First-principles data

## free-standing (112) slab of tetragonal (P42/nmc) Hf0.5Zr0.5O2 with 8 cation layers, indexed using lattice parameters 3.6, 3.6 and 5.2 Å, alternating planes of hafnium and zirconium, uptake of 3 NH3 per 37 Å² cell on each face
r²SCAN on r²SCAN+rVV10 geometries results
remark: not checked against measurements; it may have no barrier to the lower form; some molecules are loosely bound and turn easily; sensitive to the arrangement of H; only metastable
vacuum-level difference ΔE_vac between the two sides (absolute value): 0.02 eV

## freestanding ZrO2 membrane with (-101) faces and 8 cation layers, derived from the monoclinic P21/c polymorph, HF uptake: 1 per 35 Å² per face
PBEsol on r²SCAN+rVV10 geometries results
remark: not checked against measurements; sensitive to the arrangement of H
vacuum-level difference ΔE_vac between the two sides (absolute value): 0.00 eV

## freestanding HfO2 membrane with (111) faces and 5 cation layers, derived from the monoclinic P21/c polymorph, H2O uptake: 1 per 49 Å² per face
PBEsol on r²SCAN+rVV10 geometries results
remark: not checked against measurements; sensitive to the arrangement of H
vacuum-level difference ΔE_vac between the two sides (absolute value): 0.00 eV

## a free-standing (100) film of 8 cation layers cut from rock salt (Fm-3m) MgO, 2×2 cell, with 1 H2O taken up on each face per 35 Å² cell
r²SCAN+rVV10 results
remark: not checked against measurements; sensitive to the arrangement of H
vacuum-level difference ΔE_vac between the two sides (absolute value): 0.00 eV
change in ionization potential relative to the bare film (from the bulk VBM, averaged over both surfaces): 0.09 eV